crystal, symmetry, system, theory, remark, enthalpy of formation [eV per atom]
BaY2O2, I4/mmm, -, GGA-PBEsol, -, -2.3
ordered CdS0.5Te0.25Se0.25, I-4, -, HSE, -, -0.7
Zn3V2O8, Cmce, -, BEEF-vdW, doubtful: it includes the strain energy of another functional's geometry, -2.0
Co8P8Te5Se3, P1, -, GGA-PBEsol, -, -0.5
HgGeTe, P3m1, -, MS-PBEl, doubtful: it includes the strain energy of another functional's geometry, 0.0
In3PAs2, Pm, -, MACE-MPA-0 (machine-learned potential), -, -0.2
ThNCl, P4/nmm, -, HSE, -, -2.3
ScPtAg, P4/nmm, -, PET-MAD-S 1.6 (machine-learned potential), -, -0.8
YMn2PN, Cmcm, -, PET-OMat-S (machine-learned potential), -, -1.1
Ga4B2As3Sb3, P3m1, -, SG4, -, 0.2
Hf2Ta2V3C7, R-3m, -, r²SCAN, -, -0.7
HfTi3Cr2Si4, Amm2, -, GGA-PBEsol, -, -0.7
ordered In3Se0.75S0.25, R-3m, -, HSE, -, -0.2
Ga2Al5N7, C2/m, -, HSE, -, -1.0
Sc2Pt4Zn3, C2/m, -, LDA, doubtful: it includes the strain energy of another functional's geometry, -0.9
LaSO, Cmce, -, vdW-DF2, doubtful: it includes the strain energy of another functional's geometry, -2.9
Ti2MoGa2, P4/mbm, -, SevenNet-0 (machine-learned potential), -, -0.4
RbSbTe2, R3m, -, HSE, doubtful: it includes the strain energy of another functional's geometry, -0.6
ordered Sc4Al0.5In0.5BiN2, Imm2, -, BEEF-vdW, doubtful: it includes the strain energy of another functional's geometry, -1.1
ordered Mg0.75Zn0.25SiN2, C2, -, HSE, -, -1.2
RuCu5, C2/m, -, r²SCAN+SOC, doubtful: it includes the strain energy of another functional's geometry, 0.1
Sn3ZnO4, Amm2, "nanosheet, layer number N = 1", r²SCAN+D3(BJ), -, -1.2
ScNbO4, C2/c, -, MACE-MPA-0 (machine-learned potential), -, -3.1
La3PAs2, Immm, -, r²SCAN, -, -1.8